formula	space group	system	theory	remark	result
MgYAu2	P4/mmm, no. 123	-	r2SCAN	doubtful	DOS near E_F (about ±0.2 eV) 0.477 states/eV per atom; mean Fermi speed 6.961 10⁵ m/s
ZrV2Te6	-	substitutional P impurity at the Te site (P_Te) (next to 2 V and 1 Zr) in a sheet, 1 in every 18 substituted	PBEsol	doubtful	spin polarisation of the electronic states near the Fermi level 16.01 %; net spin magnetization integrated over the cell 4.549 Bohr magnetons
In6P2As3Sb	P3m1, no. 156	substitutional Sn impurity at the P site (Sn_P) (site 1 of 2), 1 in every 6 substituted	HSE06	doubtful: it includes the strain energy of another functional's geometry	substitutional energy 0.7 eV
lautite (CuAsS)	-	-	HSE12	-	DOS near E_F (about ±0.4 eV) 0.005 states/eV per atom
Hf4N5	I4/m, no. 87	substitutional B impurity at the N site (B_N) (4-fold site), 1 in every 20 substituted	BEEF-vdW	-	DOS near E_F (about ±0.4 eV) 0.191 states/eV per atom
Hf2TiTe6	R-3	sheet, 1 layer	rMS-RPBEl	doubtful: the k-mesh, or the interpolation on it, may be too coarse	DOS near E_F (about ±0.2 eV) 0.381 states/eV per atom
Ta2NbRu	Fm-3m, no. 225	neutral Ta vacancy (V_Ta), 32-atom cell, chemical potentials of the pure elements	r2SCAN	-	E_f 4.0 eV
Ag2Cd3HgAl2S8	Pm, no. 6	-	PET-OMat-S (machine-learned potential)	-	aggregate shear-wave velocity V_S 1.842 km s⁻¹; Θ_D (elastic) 213.7 K
scheelite-type hafnium germanate	-	substitutional Ba impurity at the Hf site (Ba_Hf), 1 in every 4 substituted	mBJ	-	net spin magnetization integrated over the cell 2 Bohr magnetons; largest local spin magnetic moment μ_spin 0.382 Bohr magnetons
Cr4SnSe8	R-3m, no. 166	neutral Se vacancy (V_Se) (site 2 of 2), 26-atom supercell	r2SCAN	doubtful: the cells may differ in a second way, such as a distortion that only some of them made, so their differences needn't come from the stated change	DOS near E_F (about ±0.4 eV) 0.262 states/eV per atom; spin polarisation of the electronic states near the Fermi level 78.32 %
NaSr3Sb2H	Immm, no. 71	(1 0 0) surface, 7.1 Å thin film	HSE06	doubtful: the run may have ended in a false, metastable or unconverged electronic or spin state	calculated E_gap 0.0 eV
Ga4Al4Te3Se5	P3m1, no. 156	-	HISS	-	calculated largest E_g near the Fermi energy 1.476 eV; calculated occupied-unoccupied gap 1.476 eV
LaCoC2	Amm2	-	r²SCAN+rVV10	-	mean atomic volume 13 A^3/atom
Mg2Pt3Al	Cmmm, no. 65	-	SevenNet-0 (machine-learned potential)	-	enthalpy of formation -1.0 eV/atom
La2NbIr4Ge3	P-4m2, no. 115	neutral Ge vacancy (V_Ge) (4-fold site), 30-atom supercell	r2SCAN	-	DOS near E_F (about ±0.4 eV) 0.603 states/eV per atom
RbKAuAs	Ama2, no. 40	(1 1 0) surface, 4.9 Å thin film	HSE06	-	EA 1.9 eV